With r2SCAN0, we obtain for a substitutional Au impurity at the Ge site (site 2 of 3) in CaGeO3 wollastonite (space group P-1) (1 in 6) (remark: doubtful) a theoretical widest gap near the Fermi level of 3.523 eV.
With B1WC, we obtain for a neutral Mg interstitial in Mg2RhBiO6 (space group R3) (40-atom cell) a theoretical widest gap near the Fermi level of 1.744 eV and a theoretical gap between filled and empty levels of 0.399 eV.
Calculations on a substitutional Pb impurity at the Li site (site 1 of 2) in Li2ZnSnSe4 (space group Pc) (1 in 8) with HISS yield a theoretical widest gap near the Fermi level of 1.411 eV, a theoretical gap between filled and empty levels of 0.700 eV, a net spin moment of the cell of 1 μB and a largest spin moment on one atom of 0.170 μB. When undoped Li2ZnSnSe4 (monoclinic, Pc) is measured, the band gap is 2.0 eV.
Calculations on BaAgTeF (space group P4/nmm) with SOGGA yield a theoretical widest gap near the Fermi level of 1.592 eV and a theoretical gap between filled and empty levels of 1.592 eV.